First-principles data

formula	symmetry	system	functional	energy relative to the unstrained cell [meV/atom]	shear stress [GPa]
ordered AlP0.25As0.25Sb0.5	R3m	under +3.6% shear between [1-100] and [11-20]	optB86b-vdW	3.835	1.327